Compound; Symmetry; System; Functional; Remark; Calculated bandgap energy [eV]
LaCrCl2F4; I4/mmm, tetragonal; ferromagnetic (110) planes stacked antiferromagnetically; HSE06; -; 4.12
NbTa4PtAl2 intermetallic; Pm, monoclinic; -; mBEEF; -; 0.00
CdBe2S3; Cc; on the lattice of MgBe2S3; LC-ωPBE; -; 8.73
UCuAs2 (uranium copper arsenide); P4/nmm, tetragonal; -; LDA; -; 0.00
Co3Ni; I4/mmm; +2% uniaxial strain along [110], other dimensions held; r2SCAN; -; 0.00
CoCuAl intermetallic; I4mm, tetragonal; under uniaxial strain of +0.75% in the [100] direction; LAK; -; 0.00
AgPtCuAl5 intermetallic; P4mm, tetragonal; -; HSE12; -; 0.00
Ta2Au2C (tantalum gold carbide); R-3m, rhombohedral; -; MS2; -; 0.00
LiGaMn2O6 (lithium gallium manganese oxide); R3, rhombohedral; FM ordering; r2SCAN0; -; 3.01
Lu6Se5; C2/m; -; PBEsol; -; 0.00
AlGa4NP4; P1, triclinic; (001) plane strained biaxially by -0.8%; GLLB-SC; -; 2.69
CdSnGeO5; C2/c, monoclinic; -; r2SCAN; -; 2.28
LuZrNO2; I212121; at 8 GPa; DD-r2SCANH; -; 3.87
Hf3MnPd12 intermetallic; P4/mmm, tetragonal; -; HSE06; -; 0.00
Nb2RuCo3 intermetallic; R-3m, rhombohedral; (0001) plane strained biaxially by +3%; rMS-RPBEl; -; 0.00
AuSbAs; P213, cubic; -; r2SCAN; -; 0.00
HfFeIr2Co2Ga2; P-4m2, tetragonal; -; LDA; -; 0.00
KMg4As3; P4/mmm; -; GW (G0W0@HSE06); -; 2.05
PtIrGeSi; Pm, monoclinic; (010) plane strained biaxially by -1.5%; rev-vdW-DF2; -; 0.00
Hf2TiMo9; Immm; -; HSEsol; -; 0.00
LiCa5Zn5Sn intermetallic; Imm2, orthorhombic; -; PBEsol; -; 0.00
ZrTi5AlAs2 (zirconium titanium aluminum arsenide); Amm2, orthorhombic; lattice fixed to that of Hf5ZrAlAs2; HSE06; -; 0.00
Zn4NiCuGa2 intermetallic; P4/mmm, tetragonal; -; LDA (VWN); -; 0.00
Sn2O3H2; R-3, rhombohedral; -; rev-vdW-DF2; doubtful: two programs disagree under rev-vdW-DF2; 1.08